As measured, SiC (6H, P63mc) has a hole mass of 1 m_e. When 8H-SiC [P63mc] is calculated with r2SCAN meta-GGA, the directionally averaged hole effective mass (harmonic mean) is 0.594 mₑ.
When Pb$_2$TiSnO$_6$ [P4mm] is calculated with SCAN, the directionally averaged hole effective mass (harmonic mean) is 0.684 mₑ.
When HfZr3O8 [Pmm2] (+1.6% biaxial strain in the (100) plane) is calculated with DFT (PBE), the directionally averaged hole effective mass (harmonic mean) is 1.264 mₑ.
We ran DFT (PBEsol) on K2InGaSe4 [I-42m] and found that its directionally averaged hole effective mass (harmonic mean) is 0.771 mₑ, its Hill shear modulus is 14.64 GPa, its isotropic Young's modulus in the Voigt–Reuss–Hill (VRH) scheme is 36.68 GPa, its elastic stiffness constant C$_{11}$ is 42.32 GPa and its elastic stiffness constant C$_{12}$ is 13.15 GPa.
We ran DFT (PBEsol) on TaSbO$_5$ [Pmmm] and found that its directionally averaged hole effective mass (harmonic mean) is 1.442 mₑ.
We ran DFT (PBE) on Mg$_2$SO$_4$ [P2/c] and found that its directionally averaged hole effective mass (harmonic mean) is 0.595 mₑ.
When BaSr3Si4N8 [Cm] (+3% biaxial strain in the (001) plane) is calculated with DFT (PBEsol), the directionally averaged hole effective mass (harmonic mean) is 0.847 mₑ, the strain energy is 16.57 meV atom⁻¹ and the ⟨σ$_∥$⟩ (tension positive) is 6.098 GPa.
When MgZnHf$_2$O$_6$ [R3] is calculated with DFT (PBE) (remark: doubtful), the directionally averaged hole effective mass (harmonic mean) is 2.222 mₑ.
We ran DFT (PBE) on MgGeSn2N4 [C2] (+4.5% shear strain between [001] and [010]) and found that its directionally averaged hole effective mass (harmonic mean) is 0.845 mₑ, its strain energy is 3.184 meV atom⁻¹ and its tangential stress is 1.482 GPa.
When TiSiC$_2$ [P3m1] (P3m1 configuration, 38% heteroatomic pairs) is calculated with DFT (PBE), the directionally averaged hole effective mass (harmonic mean) is 0.647 mₑ and the relative energy vs. P63mc ordering is -31.92 meV atom⁻¹.
We ran DFT (PBE) on CdZnSSe [Cm] and found that its directionally averaged hole effective mass (harmonic mean) is 0.296 mₑ.
When silica [C2/c] (biaxially strained by -2.25% in the (001) plane) is calculated with DFT (PBE) (remark: doubtful), the directionally averaged hole effective mass (harmonic mean) is 2.712 mₑ.
When bismuth oxybromide [Pnma] is calculated with r2SCAN meta-GGA, the directionally averaged hole effective mass (harmonic mean) is 1.119 mₑ.
We ran DFT (PBEsol) on Al$_2$SbAs [P$\bar{4}$m2] and found that its directionally averaged hole effective mass (harmonic mean) is 0.188 mₑ, its Hill shear modulus is 33.18 GPa, its isotropic Young's modulus in the Voigt–Reuss–Hill (VRH) scheme is 84.39 GPa, its elastic stiffness constant C$_{11}$ is 112.5 GPa and its elastic stiffness constant C$_{12}$ is 26.22 GPa.
When HfZr$_3$S$_8$ [Amm2] is calculated with r2SCAN meta-GGA, the directionally averaged hole effective mass (harmonic mean) is 0.427 mₑ.
We ran DFT (PBE) on α-silicon nitride (biaxially strained by -2% in the (0001) plane) and found that its directionally averaged hole effective mass (harmonic mean) is 1.537 mₑ.